DFT results

formula  method  remark  thermochemical threshold energy at 0 K [eV]
gas-phase dissociative ionization e⁻ + Pd(PMe3) → Pd + PMe3⁺ + 2 e⁻  B2GP-PLYP-D3(BJ)//ωB97X-D3(BJ)  not checked against measurements  9.91
gas-phase dissociative ionization e⁻ + AlH2(NEtMe2) → AlH2⁺ + NEtMe2 + 2 e⁻  r2SCAN-D4//ωB97X-D3(BJ)  not checked against measurements  8.51